DFT results

U-Co compound UCo2 in Fd-3m by r2SCAN meta-GGA => magnetic moment 0.27 Bohr magnetons per atom
Na3Cu2As2 (sodium copper arsenide) in Pm by r2SCAN meta-GGA (remark: the magnetic order is undecided) => magnetic moment 0.05 Bohr magnetons per atom